With PBEsol, we obtain for Janus monolayer NbOClBr of NbOI2 type with Cl on top and Br on the bottom (antipolar, every other row of unit cells flipped, at the polar lattice constant) (remark: not checked against measurements) an energy relative to the polar form of 1 meV per 8-atom cell.
Calculations on an NbOI2-type monolayer of NbOBr2 (at +2% strain along the halogen-bridged axis with the other axis held, in a form with the cell's two metals shifted opposite ways, on the polar form's lattice) with r2SCAN (remark: not checked against measurements) yield an energy relative to the polar form of 7.37 meV per 8-atom cell.
Calculations on the NbOI2-type TaOBrI monolayer with Br-bridged metal dimers (Br and I alternating on the bridges) (lowest form kept from a search in a 1×1 cell, on the polar form's lattice, space group Pmmm) with r²SCAN+rVV10 (remark: not checked against measurements; it has no polar well; only roughly relaxed, and may have returned to the polar or another known form) yield an energy relative to the polar form of 37.00 meV per 8-atom cell, a magnitude of the electrostatic potential step across it of 0.00 V and a thickness between its outer atomic planes of 4.59 Å.
Calculations on the NbOI2-type NbOClI monolayer with Cl-bridged metal dimers (Cl and I alternating on the bridges) (in a form with the metals paired across the other halogen, from a polar start, on its own relaxed lattice) with r2SCAN (remark: not checked against measurements) yield an energy relative to the polar form of 59.53 meV per 8-atom cell.
Calculations on a single layer of NbOI2-type ZrOI2 (undistorted form, cell fixed to the polar phase) with r²SCAN+rVV10 (remark: not checked against measurements; it has no polar well) yield an energy relative to the polar form of 0.0 meV per 8-atom cell.
With r²SCAN+rVV10, we obtain for a single layer of NbOI2-type TiOI2 (in a form with the cell's two metals shifted opposite ways, on the polar form's lattice) (remark: not checked against measurements) an energy relative to the polar form of 4.05 meV per 8-atom cell.